DFT results

Calculations on Cu self-diffusion along the Σ7 (321)[-111] symmetric tilt grain boundary in fcc Cu with RPBE (remark: the same calculation in r2SCAN missed its lab check) yield a Cu vacancy migration energy along [-111] of 0.48 eV, a Cu vacancy migration energy along [1-45] of 0.48 eV, an Em^SIA along [-111] for Cu of 0.66 eV and an Em^SIA along [1-45] for Cu of 0.74 eV.